First-principles data

Within HSE, Sn$_{3}$TaSe$_{6}$Te$_{2}$ (space group P2/m, No. 10) is found to have a density of states within about 0.4 eV of the Fermi energy of 0.192 states/eV per atom.
BaCaNi$_{2}$Si$_{2}$ (space group P4mm, No. 99) was studied in GGA-PBEsol, where its density of states within about 0.4 eV of the Fermi energy equals 0.723 states/eV per atom.
Within r²SCAN, Al3Cu2Ni (space group Imma) is found to have a density of states within about 0.4 eV of the Fermi energy of 0.281 states/eV per atom, a G$_{VRH}$ of 73.00 GPa, a Hill Young's modulus E$_{H}$ of 183.4 GPa, a maximum phonon frequency at Γ (simulation cell) of 372.4 cm-1, an enthalpy of mixing ΔH$_{mix}$ from the P6/mmm end members AlCu and AlNi of -14.92 meV/atom and a VRH Poisson's ratio of 0.256.
Within LDA, SrCuBr4 (space group I4/mcm) is found to have a density of states within about 0.4 eV of the Fermi energy of 0.447 states/eV per atom and a largest on-site spin moment of 0.001 Bohr magnetons.
Within GGA-PBEsol, Sc6NiRu2Ir3 (space group C2/m) (+3% uniaxial strain along [010]) is found to have a density of states within about 0.4 eV of the Fermi energy of 0.360 states/eV per atom, a ΔE vs. the undeformed cell of 9.115 meV/atom and an axial stress under uniaxial loading (tensile positive) of 5.868 GPa.
Ta$_{2}$Nb$_{3}$HfC$_{6}$ (space group P3m1, No. 156) was studied in v2-sregTM, where its density of states within about 0.4 eV of the Fermi energy equals 0.321 states/eV per atom.
Within HSE, Ti$_{4}$TaWAl$_{6}$ (space group C2/m, No. 12) is found to have a density of states within about 0.4 eV of the Fermi energy of 0.496 states/eV per atom, a G$_{VRH}$ of 79.25 GPa, a Hill Young's modulus E$_{H}$ of 200.4 GPa, a maximum phonon frequency at Γ (simulation cell) of 344.7 cm-1, an enthalpy of mixing ΔH$_{mix}$ from the Cmmm end members Ti$_{2}$TaAl$_{3}$ and Ti$_{2}$WAl$_{3}$ of 7.743 meV/atom and a VRH Poisson's ratio of 0.264.
InSb (space group Cmcm, No. 63) (+1.2% biaxial strain in the (010) plane) was studied in AM05, where its density of states within about 0.4 eV of the Fermi energy equals 0.427 states/eV per atom.